Computed values

| crystal | system | theory | remark | result |
|---|---|---|---|---|
| thermal ALD of NiSi on Ni/Si-terminated NiSi(010) (axes b < a < c) from Ni(tmeda)Cl2, then SiH4, then H2 | doses: 10 Pa for 2 s then 100 Pa for 10 s then 100 Pa for 10 s, with 5 s purges, tmeda: tetramethylethylenediamine | a mean-field microkinetic model on optB88-vdW//rev-vdW-DF2 (worse than guessing on published processes) | this model missed its lab check; growth from the precursor alone may be false; the model has no sink for the precursor's carbon, so any that stays limits growth; some by-products' volatility is assumed; saturation is unsure, as dense layers rebuild the surface; self-limited growth, off the film's composition; the amount may depend on the film's assumed reach | net Ni GPC at 400 °C 29 atoms/nm²; net Si GPC at 400 °C 58 atoms/nm² |
| thermal ALD of Ni on Ni(111) from Ni(CH2CHCH2)Cp, then HI, then H2 | doses: 10 Pa for 2 s then 100 Pa for 10 s then 100 Pa for 10 s, with 5 s purges | a mean-field microkinetic model on r2SCAN+rVV10//rev-vdW-DF2 (worse than guessing on published processes) | this model missed its lab check; the model has no sink for the precursor's carbon, so any that stays limits growth; no growth of Ni; that may be false, as this functional puts deposition too far uphill | net Ni GPC at 100 °C 0.017 atoms/nm² |